{"compound": "orthorhombic boron thiophosphate", "space_group": "I222", "method": "r²SCAN+rVV10", "calculated density [g cm⁻³]": 2.17, "crystal binding energy relative to isolated atoms [eV/atom]": 4.05, "expt.": "density = 2.12 g/cm³ (α, orthorhombic, calculated from measured lattice parameters, X-ray)"}